First-principles data

1. clean Si(001)-2×1, calculated in a cell of four dimers, neutral Te atom on Si's site, 1.18 nm² cell: r2SCAN+rVV10 (remark: this method missed its lab check; includes a rearrangement of the surface) E(top layer) − E(layer 9) -3.47 eV, ΔE(9→3) under a dimer row, negative when favorable -0.95 eV, E_seg, 9th → 4th layer, under a dimer row (negative if favorable) -1.59 eV
2. Cl-covered Ge(001)-2×1, neutral S atom on Ge's site, 1.28 nm² cell: r2SCAN+rVV10 (remark: this method missed its lab check; includes a rearrangement of the surface; other bonds change too) E(top layer) − E(layer 9) -1.22 eV
3. clean Ge(001)-(2×1) under −3.0% biaxial strain, neutral Bi atom on Ge's site, 1.20 nm² cell: RPBE//r2SCAN+rVV10 (remark: r2SCAN+rVV10 missed its lab check; includes a rearrangement of the surface) E(top layer) − E(layer 9) -2.36 eV, ΔE(9→3) under a dimer row, negative when favorable -0.50 eV
4. clean Si(001)-(2×1) under −1.5% biaxial strain, neutral S atom on Si's site, 2.29 nm² cell: rev-vdW-DF2//r2SCAN+rVV10 (remark: r2SCAN+rVV10 missed its lab check; its electronic state is in doubt; may include the trapping of the dopant's carrier) E(top layer) − E(layer 9) -2.91 eV, second-layer (first subsurface layer) segregation energy, referenced to the ninth layer, negative if favourable -1.06 eV, segregation energy from the ninth to the third atomic layer (between the dimer rows), negative if favourable -0.13 eV, ΔE(9→3) under a dimer row, negative when favorable -0.99 eV, segregation energy from the ninth to the fourth atomic layer (between the dimer rows), negative if favourable -0.22 eV, E(layer 6) − E(layer 9) -0.06 eV